niobium (Nb) in Im-3m, freestanding [100]-oriented nanowire, 0.46 nm in diameter,, 3 atoms per unit cell, T = 300 K, transport along the wire axis / DFT (r2SCAN) (remark: not checked against measurements; magnetic here, unlike the bulk, perhaps spuriously; functionals differ widely on its moments; another spin state competes) / conductance in the ballistic limit (Fermi energy shifted by -0.2 eV): 3.74 G₀ / conductance in the ballistic limit (Fermi energy shifted by -0.1 eV): 2.80 G₀ / conductance in the ballistic limit (Fermi energy shifted by +0.1 eV): 2.06 G₀ / conductance in the ballistic limit (Fermi energy shifted by +0.2 eV): 2.26 G₀
LiF (100), ligand transfer F* + BCl3 → Cl* + BFCl2, which hands Cl to a top Li atom (originally bonded to 5 F), surface area of 1.18 nm² per cell / r2SCAN+rVV10 (remark: the saddle may be that of another motion) / zero-point energy contribution to the activation energy from the adsorbed state: 0.01 eV / ZPE correction to the transition-state energy (vs. separated reactants): 0.04 eV
free-standing (111) slab of polar orthorhombic (Pca21) ZrO2 with 6 cation layers, polar axis c, with 1 × (OH⁻ added on the positive face and H⁺ added on the negative face), doped with 1 La for Zr and 1 interstitial H per 46 Å² cell, dopants in the outermost cation layer at the polarization's positive face / one-shot HSE06 on r2SCAN+rVV10 orbitals and geometries (remark: not checked against measurements; sensitive to the arrangement of H; the k-mesh can miss a band edge) / ionisation energy of the positively polarised face: 6.87 eV / ionization energy (IE) at the face with negative polarization charge: 7.05 eV / EA of the positively polarized surface: 1.37 eV / Eea (negatively polarised face): 1.55 eV / theoretical E_gap (counting any surface states): 5.5 eV
bond scission in CH3OH* to give CH3* and OH* on Ru(0001) with a pre-existing CO adlayer of density 9.8 nm⁻², in-plane cell area 1.02 nm² / RPBE//rev-vdW-DF2 (remark: the barrier may be too high, as the path starts above the reactants' lowest state) / activation barrier relative to the adsorbed reactant: 2.13 eV / reverse Ea relative to isolated adsorbed products: 2.07 eV / energy of the activated complex relative to the reactant in the gas phase: 2.21 eV / change in transition-state energy from the clean surface, with both energies relative to the gas: 0.51 eV
interstitial H in amorphous In-Al oxide (In:Al = 2:1), 12 sampled sites that can trap electrons, Fermi level at the conduction band minimum / HISS (remark: a learned potential made the glass; not checked against measurements) / percentage of sites whose stable charge state is +1: 75 % / percentage of sites whose stable charge state is -1: 25 %
zircon-type hafnium silicate, nearest-neighbor Y_{Hf}–V_{O} pair, charge -1, atom: Hf with 7 O at 2.09 to 2.26 Å, 2.3 Å from the defect / r2SCAN ΔSCF (remark: such values missed their lab check, which had only other elements; the frozen core may make Hf's shifts 10 to 20% too large) / Hf 4f core-level shift relative to the perfect crystal: -0.66 eV / initial-state contribution to the Hf 4f core-level shift relative to the perfect crystal: -0.40 eV / final-state term of the Hf 4f CLS (referenced to the defect-free bulk): -0.26 eV
the reaction Si3H8* → SiH3SiH2* + SiH3* on Si-terminated NbSi2(10-12) precovered with 3.9 N(CH3)2 per nm², 1.53 nm² cell / harmonic transition-state theory on r2SCAN+rVV10//rev-vdW-DF2 (remark: the same calculation in rev-vdW-DF2 missed its lab check on clean surfaces' barriers; the surface itself rearranges; the layer rearranges into a higher form than its reference, and a lower one may exist; any barrier to entering the layer is left out; only an estimate, as no saddle converged) / log10 of the reactive uptake coefficient at 300 °C, excluding site blocking by the layer: -8.0
Ga dangling bond (backed by two As and one O) with Si in place of the Ga near the interface of Al2O3 on Ga-terminated GaAs(001), 0.7 Å inside GaAs from interface 1, the cation-terminated top GaAs (001) surface capped by Al2O3 / HISS (remark: one site in one model; the same calculation in HSE06 missed its lab check) / thermodynamic charge-state transition energy (+1/0) from the valence band top of GaAs: 0.80 eV
Ag in Fm-3m, Cd migration by the vacancy mechanism, on Ag's site, paired with a vacancy of Ag / RPBE on r2SCAN geometries (remark: not checked against measurements) / barrier to long-range 3D migration: 0.54 eV / maximum saddle-point energy of the dopant-moving jumps, with the lowest dopant–vacancy pair as zero: 0.40 eV / solute–vacancy binding energy (positive = attractive): 0.07 eV
amorphous multicomponent oxide with In, Ga and Zn cations in a mole ratio of 5:1:6, O atom (of a hydroxyl; neighbours Zn at 2.01 Å (which has 4 O), In at 2.21 Å (6 O), In at 2.22 Å (6 O); H at 0.984 Å; 0.98 Å from the defect) at interstitial H (charge +1; as a hydroxyl; nearest metals Zn at 2.4 Å, Ga at 2.5 Å, In at 2.7 Å, In at 2.7 Å and In at 3.0 Å), 1 eV broadening, energies calibrated against the measured ZnO peak / r2SCAN with a full core hole (remark: such values missed their lab check; a learned potential made the glass; includes a lasting rearrangement of the glass) / leading-edge position of the O K-edge XAS at σ_abs = 0.25 Mb: 533.91 eV / intensity-weighted mean energy of the O K-edge absorption (528–548 eV): 539.37 eV / energy position E_max of the only O K-edge XAS maximum: 539.0 eV
C in Fd-3m, S on C's site next to interstitial H, charge -1, atom: C with 3 C at 1.45 to 1.54 Å and 1 S at 1.71 Å, 1.7 Å from the defect / r2SCAN ΔSCF (remark: such values missed their lab check; one k-point can split like atoms by about 0.3 eV) / C 1s core-level shift relative to the perfect crystal: -2.32 eV / initial-state contribution to the C 1s core-level shift relative to the perfect crystal: -1.72 eV / final-state term of the C 1s CLS (referenced to the defect-free bulk): -0.60 eV
monoclinic HfO2, Tc on Hf's site, charge +2, spin 1/2, about C1 symmetry, nucleus: Hf with 7 O at 2.04 to 2.25 Å, 3.42 Å from the atom with the most spin / r2SCAN on HSE06 geometries / atomic spin population (Voronoi partitioning): 0.006 electrons
bare Si(100), with buckled dimers (p(2×2)), one impact of a neutral 25 eV Ar atom, incident at 75° from the normal, on a line that passes 0.90 Å from Si at the top and 1.96 Å from Si 0.7 Å below the top, slab at 0 K / r2SCAN molecular dynamics (remark: one trajectory, not a mean) / max. Ar depth relative to the highest host atom (positive below, negative above): -1.54 Å / closest-approach distance r_min of the projectile to any silicon atom: 1.85 Å / largest kinetic energy acquired by a recoiling Si atom of the target: 2.56 eV
ZrSiO4 in I41/amd, F on O's site next to a vacancy of O, charge 0, spin 1/2, about Cs symmetry, nucleus: Zr with 7 O at 2.08 to 2.29 Å and 1 F at 2.09 Å, 4.37 Å from the atom with the most spin / DD-PBE0 on HSE06 geometries (remark: this charge is never the stable one) / atomic spin population (Voronoi partitioning): 0.006 electrons
divanadium nitride (V2N) in P-31m, vacancy-mediated migration of In, on the V sublattice, in a pair with one V vacancy / PBEsol on r2SCAN geometries (remark: not checked against measurements; the host rearranges differently round the pair and the lone vacancy) / solute–vacancy binding energy (positive = attractive): 0.87 eV
hexagonal germania, Fe_{i}, minimum-energy geometry along the jump path / hybrid DFT (HSE06) (remark: a rival form or path lies close; the supercell may bias an open shell's anisotropy; not checked against measurements) / lowest of the three principal elastic dipole components, charge +2, Fermi level pinned to the VBM (positive = lattice dilation): -2.8 eV / intermediate principal value of the elastic dipole tensor (positive = expansive) for charge state +2, Fermi level at the VBM: 0.8 eV / largest principal value of the elastic dipole tensor in charge state +2 with the Fermi level at the VBM (positive for lattice expansion): 2.3 eV